At the LAK on r²SCAN geometries level, an O atom (bonded to 1 In and 2 Ga; 3.84 Å from the defect) at an O vacancy (charge +2; the missing O was bonded to 2 In and 1 Ga; nearest metals Ga at 2.6 Å, In at 2.6 Å, In at 2.8 Å, In at 3.2 Å and In at 3.4 Å) in amorphous indium-gallium oxide (2:1 In:Ga) (remark: such values missed their lab check; a learned potential made the glass; includes a lasting rearrangement of the glass) shows a ¹⁷O C_Q of -2.92 MHz.
According to r2SCAN meta-GGA, an O atom (bonded to 1 In and 3 Zn at 1.93 to 2.23 Å) in amorphous In-Zn oxide (In:Zn = 1:5) (defect-free, quenched sample 6) (remark: such values missed their lab check; a learned potential made the glass) has a ¹⁷O C_Q of -1.83 MHz and an EFG tensor asymmetry of 0.41.
According to r2SCAN meta-GGA, an O atom (bonded to 1 In and 2 Zn; 2.69 Å from the defect) at interstitial H (charge -1; as H on metal; nearest metals Zn at 1.7 Å, In at 2.2 Å, In at 2.4 Å, Zn at 3.1 Å and In at 3.1 Å) in amorphous In-Zn oxide (In:Zn = 5:1) (remark: such values missed their lab check; a learned potential made the glass; usually not the lowest form at this charge; includes a lasting rearrangement of the glass) has a ¹⁷O C_Q of 3.15 MHz and an EFG tensor asymmetry of 0.80.
At the LAK on r²SCAN geometries level, an O atom (bonded to 2 Ga and 1 Zn; 3.16 Å from the defect) at an O vacancy with one H 2.8 Å away (charge -1; as H on metal; the missing O was bonded to 3 Ga; the metals nearest to the vacant site are Ga at 1.5 Å, Ga at 1.6 Å, Ga at 2.3 Å, Ga at 2.9 Å and Ga at 3.1 Å) in amorphous gallium-zinc oxide (5:1 Ga:Zn) (remark: such values missed their lab check; a learned potential made the glass; metals trap two of the electrons) shows a ¹⁷O C_Q of 4.84 MHz.